{"compound": "VWS3Se", "space_group": "P3m1", "system": "at 8 GPa", "method": "r2SCAN+D3(BJ)-ATM", "volume per atom [A^3/atom]": 16}
{"compound": "NiCo4Pd", "space_group": "P3m1", "method": "PET-OMat-S (machine-learned potential)", "formation enthalpy [eV/atom]": 0.0}
{"compound": "CdZrN2", "space_group": "I41/amd", "method": "PBEsol", "calculated minimum direct energy gap [eV]": 1.603}
{"compound": "U2PdC2", "space_group": "I4/mmm", "method": "LDA", "remark": "without LO-TO splitting", "highest Γ-point phonon frequency [cm-1]": 573}
{"compound": "Ag6Cu", "space_group": "R-3", "method": "r2SCAN+SOC", "volume per atom [A^3/atom]": 16}
{"compound": "AuAlTiSe4", "space_group": "I-4", "method": "SCAN", "formation enthalpy [eV/atom]": -0.8}
{"compound": "Sc5PtAg4", "space_group": "P4/mmm", "method": "PET-OMat-S (machine-learned potential)", "shear modulus (VRH average) [GPa]": 26.53, "E_Hill [GPa]": 72.07, "C11 [GPa]": 105.4, "C12 [GPa]": 77.22, "C13 [GPa]": 75.38, "C33 [GPa]": 97.20}
{"compound": "SnGe3Se3Te", "space_group": "Pm", "system": "+2.4% biaxial strain in the (001) plane, other dimensions held", "method": "rev-vdW-DF2", "electron effective mass [m_e]": 0.24}